Computed values

Ba4Mn3O10 in Cmce by r2SCAN+U → magnetic moment per atom 0.0 μB per atom
Fe3 Ir2 in I4/mmm by r²SCAN → incompressibility 230 GPa
V2ZnC in P63/mmc by r²SCAN → rigidity modulus 110 GPa, E-modulus 273 GPa
Cr1 Ni1 S4 Ti1 in Cm by r²SCAN → E_f -1.1 eV/atom
B4C in Cm by HSE06 → calculated min. direct gap 4.13 eV; vs observed: B4C (icosahedral, R-3m): band gap = 2.0 eV
As2 Ba1 Cr2(001) slab in I4/mmm by r²SCAN → surface energy 0.7 J/m^2
Ge1 Li2 N2 in P21/c by r²SCAN → magnetic moment per atom 0.0 μB per atom
Li8TiO6 in P63cm, (0001) surface by r²SCAN → surface energy 0.7 J/m^2
C9H11O2N3S in Cc by r2SCAN+D4 → E_f -0.2 eV/atom
CoAlGe in Pnma, (101) surface by r²SCAN → surface energy 1.2 J/m^2
Fe5 Ni2 in I4/mmm by r²SCAN → mean atomic volume 12 Å³ per atom
Ag3TeS in P-1 by G0W0 from HSE06 with spin-orbit coupling → signed inversion gap at the G0W0 level (negative when bands are inverted) -0.19 eV, classification margin from one-shot GW 0.03 eV
Co1 Cu8 in I4/mmm by r²SCAN → E_f 0.1 eV/atom
Ba2 Mg1 O3 in Fddd by diffusion Monte Carlo on cohesion (with LDA's fixed nodes, against r2SCAN) → ΔE_coh (DMC − DFT) -0.13 eV/atom
Al2 Ca1 O4 in P6322 by r²SCAN → electronic part of the relative permittivity at the r²SCAN level 2.78
Cl2 Co4 O12 Sr1 Te4 in C2/c by r2SCAN+U+rVV10 → maximum on-site magnetic moment 2.59 μ_B, Js 0.00 T, energy change from FM to the most stable non-FM ordering -4 meV per magnetic atom